Computed values

ωB97M-V//ωB97X-D3(BJ) predicts that gaseous Fe(CO)3(PF3)⁺ (doublet, cation of: tricarbonyl(trifluorophosphine)iron) (remark: a ground state's spin is unsure) has an electronic energy of the quartet relative to the doublet of -0.05 eV.

PBE0-D3(BJ)//ωB97X-D3(BJ) predicts that gaseous Fe(chd)(CO)3⁺ (doublet, cation of: tricarbonyl(1,3-cyclohexadiene)iron) has an electronic energy of the quartet relative to the doublet of 0.54 eV.

ωB97M-V//ωB97X-D3(BJ) gives gaseous Ni(Me-amd)2⁺ (doublet, cation of: bis(N,N'-dimethylacetamidinato)nickel) an electronic energy of the quartet relative to the doublet of 0.56 eV.